Computed values

r2SCAN with semicore states gives an O atom (bonded to 1 In and 2 Ga at 1.87 to 2.20 Å) in low-density amorphous structure of InGaZnO₄ at 5.24 grams per cubic centimetre (quenched, defect-free, sample ID 5) (remark: such values missed their lab check; a learned potential made the glass) a C_Q(¹⁷O) of 6.69 MHz.